Simulation summary

gaseous Zr(iPr)(OMe)3 (name: isopropyltrimethoxozirconium) was studied in PBE0-D3(BJ)//ωB97X-D3(BJ) (remark: not checked against measurements), where its vertical ionisation energy (VIE) equals 7.74 eV and its adiabatic IE equals 6.97 eV.
Within r2SCAN-D4//ωB97X-D3(BJ), gaseous YCl2(OEt) (name: dichloro(ethoxo)yttrium) (remark: not checked against measurements) is found to have a vertical ionisation energy (VIE) of 9.63 eV, an adiabatic IE of 9.19 eV, a vertical first electron affinity of 1.04 eV, an adiabatic electron affinity (EA_a) of 1.17 eV and an anion vertical electron detachment energy (VEDE) of 1.32 eV.
Within CCSD(T)//ωB97X-D3(BJ), gaseous SiOCl(OH) (name: chloro(hydroxo)oxosilicon) (remark: not checked against measurements) is found to have a vertical ionisation energy (VIE) of 11.26 eV, an adiabatic IE of 10.63 eV, a vertical first electron affinity of 0.22 eV, an adiabatic electron affinity (EA_a) of 1.20 eV and an anion vertical electron detachment energy (VEDE) of 2.55 eV.
Within PBE0-D3(BJ)//ωB97X-D3(BJ), gaseous RhMe(CO)3 (name: tricarbonyl(methyl)rhodium) (remark: not checked against measurements) is found to have a vertical ionisation energy (VIE) of 8.40 eV, an adiabatic IE of 8.25 eV, a vertical first electron affinity of 0.89 eV, an adiabatic electron affinity (EA_a) of 1.10 eV and an anion vertical electron detachment energy (VEDE) of 1.24 eV.
gaseous InHBr2 (name: dibromohydridoindium) was studied in PBE0-D3(BJ)//ωB97X-D3(BJ) (remark: not checked against measurements), where its vertical ionisation energy (VIE) equals 10.18 eV, its adiabatic IE equals 9.70 eV, its vertical first electron affinity equals 0.55 eV, its adiabatic electron affinity (EA_a) equals 1.79 eV and its anion vertical electron detachment energy (VEDE) equals 2.72 eV.
Within r2SCAN-D4//ωB97X-D3(BJ), gaseous Te(OH) (name: hydroxotellurium) (remark: not checked against measurements) is found to have a vertical ionisation energy (VIE) of 8.60 eV, an adiabatic IE of 8.54 eV, a vertical first electron affinity of 1.57 eV, an adiabatic electron affinity (EA_a) of 1.73 eV and an anion vertical electron detachment energy (VEDE) of 1.76 eV.
gaseous As(iPr)Cl2 (name: dichloro(isopropyl)arsine) was studied in PBE0-D3(BJ)//ωB97X-D3(BJ), where its vertical ionisation energy (VIE) equals 9.32 eV.
Within PBE0-D3(BJ)//ωB97X-D3(BJ), gaseous SnCl3(OSiMe3) (name: trichloro(trimethylsiloxo)tin) (remark: not checked against measurements) is found to have a vertical ionisation energy (VIE) of 10.08 eV, an adiabatic IE of 9.18 eV, a vertical first electron affinity of 1.00 eV, an adiabatic electron affinity (EA_a) of 2.31 eV and an anion vertical electron detachment energy (VEDE) of 3.62 eV.
gaseous AlFCl (name: chlorofluoroaluminium) was studied in PBE0-D3(BJ)//ωB97X-D3(BJ) (remark: not checked against measurements), where its vertical ionisation energy (VIE) equals 9.26 eV, its vertical first electron affinity equals 1.68 eV, its adiabatic electron affinity (EA_a) equals 2.09 eV and its anion vertical electron detachment energy (VEDE) equals 2.54 eV.
gaseous NbEtCl4 (name: tetrachloro(ethyl)niobium) was studied in r2SCAN-D4//ωB97X-D3(BJ) (remark: not checked against measurements), where its vertical ionisation energy (VIE) equals 9.66 eV, its adiabatic IE equals 8.43 eV, its vertical first electron affinity equals 2.08 eV, its adiabatic electron affinity (EA_a) equals 2.51 eV and its anion vertical electron detachment energy (VEDE) equals 2.67 eV.
gaseous TaHF3 (name: trifluorohydridotantalum) was studied in ωB97M-V//ωB97X-D3(BJ) (remark: not checked against measurements), where its vertical ionisation energy (VIE) equals 8.56 eV, its adiabatic IE equals 7.68 eV, its vertical first electron affinity equals 0.49 eV, its adiabatic electron affinity (EA_a) equals 1.24 eV and its anion vertical electron detachment energy (VEDE) equals 2.07 eV.
gaseous In(CH2tBu)Cl2 (name: dichloro(neopentyl)indium) was studied in B2GP-PLYP-D3(BJ)//ωB97X-D3(BJ) (remark: not checked against measurements), where its vertical ionisation energy (VIE) equals 10.00 eV, its vertical first electron affinity equals 0.13 eV, its adiabatic electron affinity (EA_a) equals 1.55 eV and its anion vertical electron detachment energy (VEDE) equals 2.52 eV.